Calculated properties

[DFT (LDA)] GeSi9 (space group R3m), neutral Si vacancy defect (site 8 of 9), Ge-rich limit, 30-atom supercell (remark: doubtful: it includes the strain energy of another functional's geometry): defect formation energy = 2.88 eV
[DFT-PBEsol] Zn2STe (space group P3m1), neutral Te on the S site, 36-atom cell, chemical potentials of the pure elements (remark: doubtful): defect formation energy = 0.68 eV
[DFT-PBE] CdMgSSe (space group P3m1), neutral Mg on the Cd site, 36-atom cell, chemical potentials of the pure elements: defect formation energy = -1.39 eV
[r2SCAN+rVV10] TiHfTe4 (space group P-3m1), neutral O at an interstitial site, 24-atom cell, chemical potentials of the pure elements: defect formation energy = -2.39 eV
[DFT-PBE] TiHfS4, neutral Ti vacancy defect in a sheet, 36-atom cell, chemical potentials of the pure elements: defect formation energy = 7.79 eV
[DFT (LDA)] L12 InAg3 (space group Pm-3m), neutral H at an interstitial site, In-rich limit, 32-atom supercell: defect formation energy = 0.53 eV
[SCAN] TaLaO4 (space group Cmc21), neutral H at an interstitial site, 24-atom cell, chemical potentials of the pure elements (remark: doubtful: it includes the strain energy of another functional's geometry): defect formation energy = 1.65 eV
[SCAN] Ge3Si13 (space group Cm), neutral H at an interstitial site, Ge-rich limit, 32-atom supercell (remark: doubtful: it includes the strain energy of another functional's geometry): defect formation energy = 1.58 eV
[DFT-PBE] wurtzite BP, neutral B on the P site, P-rich limit, 36-atom supercell: defect formation energy = 3.96 eV
[DFT-PBEsol] SnCuMg (space group F-43m), neutral Sn vacancy defect, 24-atom cell, chemical potentials of the pure elements (remark: doubtful): defect formation energy = 2.44 eV
[DFT (r2SCAN)] HfTi3N4 (space group R-3m), neutral Ti vacancy (site 2 of 2), 32-atom cell, from the pure elements: defect formation energy = 3.42 eV
[DFT (r2SCAN)] AlCrMoC (space group P63mc), neutral Cr vacancy defect, 32-atom cell, chemical potentials of the pure elements (remark: doubtful: it includes the strain energy of another functional's geometry): defect formation energy = 1.13 eV
[SevenNet-l3i5 (machine-learned potential)] PtIrMo4Nb2 (space group Pm), neutral Nb vacancy defect (site 1 of 2), 32-atom cell, chemical potentials of the pure elements: defect formation energy = 2.76 eV
[PET-OMat-S (machine-learned potential)] MoNb2TiN4 (space group P3m1), neutral Mo on the Nb site (site 2 of 2), 32-atom cell, chemical potentials of the pure elements: defect formation energy = 0.97 eV
[MACE-MPA-0 (machine-learned potential)] Pb2SSe (space group Pmmm), neutral Se on the S site, +0.75% biaxial strain in the (100) plane (cubic {110}), 32-atom supercell, referenced to the pure elements: defect formation energy = -0.08 eV
[r2SCAN+rVV10] Pt3TeSe5 (space group Cm), neutral Pt vacancy defect (next to 6 Se), 27-atom cell, chemical potentials of the pure elements (remark: doubtful: it includes the strain energy of another functional's geometry): defect formation energy = 2.32 eV